{"formula": "La4BiSbO4", "sg": "#65", "xc": "HISS", "volume [Å³ per atom]": 23}
{"formula": "TiGaSi", "sg": "#63", "case": "at p = 3 GPa", "xc": "HSE06 hybrid DFT", "volume [Å³ per atom]": 15}
{"formula": "Sr2AuAl", "sg": "#160", "xc": "r2SCAN+D3(BJ)-ATM+SOC", "volume [Å³ per atom]": 35}
{"formula": "SrYNO", "sg": "#123", "xc": "TM", "volume [Å³ per atom]": 16}
{"formula": "CaMg3Sb2N6", "sg": "#1", "xc": "PET-OMat-S (machine-learned potential)", "volume [Å³ per atom]": 15}
{"formula": "W2NbMo", "sg": "#2", "xc": "SevenNet-l3i5 (machine-learned potential)", "volume [Å³ per atom]": 16}
{"formula": "Hf2CoPdGe2", "sg": "#156", "xc": "HISS+SOC", "volume [Å³ per atom]": 16}
{"formula": "InGaPSb", "sg": "#8", "xc": "PET-OMAD-S (machine-learned potential)", "volume [Å³ per atom]": 27}